Simulation summary

ωB97M-V//ωB97X-D3(BJ) predicts that the gas-phase dissociation Si2H5Cl⁺ → SiH3SiHCl⁺ + H (parent molecule: chlorodisilane) (remark: not checked against measurements) has a fragmentation energy at 0 K of 1.49 eV.

r²SCAN+rVV10 gives the reaction Si-N + NH3 → Si-NH2 + H-N of one molecule with one Si-N bond in amorphous Si4O5N2 (at one 1.71 Å bond picked as typical, with the attacked Si bonded to 1 O and 3 N, and the leaving N to 3 Si at angles of 113° and 119° to the bond) (remark: a learned potential made the glass; the attacked bond doesn't fully break) a zero-point energy (ZPE) contribution to the transition state energy, referenced to the isolated molecule and the empty glass of 0.00 eV and a ZPVE contribution to the reaction energy ΔE$_r$ (w.r.t. the gas-phase reactant and guest-free glass) of 0.12 eV.